Within PET-OMat-S (machine-learned potential), orthorhombic ordered Rb2Al0.5In0.5Ga2 in Imm2, orthorhombic is found to have a Rb4Al5In–Rb4InGa5 mixing energy (Imm2 endmembers as reference) of -5.423 meV/atom.